[DFT-PBEsol] In2GaAlO6 (R3), +4.5% biaxial strain in the (10-10) plane, other dimensions held: energy relative to the unstrained cell = 52.21 meV/atom, mean in-plane stress, positive in tension = 15.30 GPa
[DFT (LDA)] rock-salt magnesia, -1.5% biaxial strain in the (111) plane: lowest optical phonon at the zone centre (negative if imaginary) = 430.7 cm⁻¹, mean electronic relative permittivity = 3.165, long-wavelength refractive index (mean over directions) = 1.779, birefringence (extraordinary less ordinary index) = 0.009 [experiment: unstrained MgO (Fm-3m): electronic permittivity = 3 (from n squared); unstrained MgO (periclase, Fm-3m): refractive index = 1.735 (at 589 nm)]